Simulation summary

[DFT-r2SCAN] MgScRhPd, film, in (110) orientation,, about 11 Å thick, with Cd for the outermost Mg: density of states within about 0.2 eV of the Fermi level = 0.398 states/eV per atom
[HISS] Ga3Al2P5 in #5, (100)-oriented surface, 8.6 Å film (remark: doubtful: it includes the strain energy of another functional's geometry): surface energy = 1.54 J/m2
[DFT-r2SCAN] Rh2Pt in #139: formation energy = -0.02 eV/atom
[DFT-PBEsol] Ba6Au3AsP2 in #71: volume = 29.3 Å³/atom
[DFT-PBEsol] InAlPSb in #156, (11-20)-oriented surface, 6.4 Å film: ionization energy = 5.15 eV
[HSE12s] Cu3Sn in #194, Be-on-Sn substitution (BeSn), 1 in 6: density of states within about 0.4 eV of the Fermi level = 0.226 states/eV per atom
[DFT-PBEsol] RbCrSe2 in #160, neutral interstitial Cu atom (Cu_i), 28-atom cell, from the pure elements: formation energy = 1.51 eV
[r²SCAN+D4] AgBi2S3F in #11, (010)-oriented surface, 9.8 Å film: ionization energy = 4.96 eV